First-principles data

ZnTe (zinc telluride) in #216 | a symmetry test for polarity (on r2SCAN+rVV10's structure) | intrinsic coercive field: 0 MV/cm
chalcopyrite GaAlAs2 in I-42d | a symmetry test for polarity (on r2SCAN+rVV10's structure) | intrinsic coercive field: 0 MV/cm
Ba<sub>3</sub>Lu<sub>4</sub>O<sub>9</sub> in #146 | a switching path (energies and Berry phases in r2SCAN+rVV10) | intrinsic coercive field: 13.8 MV/cm
AgBCd<sub>2</sub>S<sub>4</sub> in #31 | a switching path (energies and Berry phases in r2SCAN) | intrinsic coercive field: 37.4 MV/cm
stannite CuGaS<sub>4</sub>Zn<sub>2</sub> | a symmetry test for polarity (on r2SCAN's structure) | intrinsic coercive field: 0 MV/cm
MgZn7O8 in P3m1 | a switching path (energies and Berry phases in r2SCAN+rVV10) | intrinsic coercive field: 19.7 MV/cm
MgSe<sub>5</sub>Zn<sub>4</sub> in #156 | a switching path (energies and Berry phases in r2SCAN) | intrinsic coercive field: 62.8 MV/cm
GdI<sub>6</sub>K<sub>2</sub>Tl in #5 | a switching path (energies and Berry phases in r2SCAN+rVV10) | intrinsic coercive field: 239.9 MV/cm
Lu3AlO6 in Cmc21 | a switching path (energies and Berry phases in r2SCAN+rVV10) | intrinsic coercive field: 307.3 MV/cm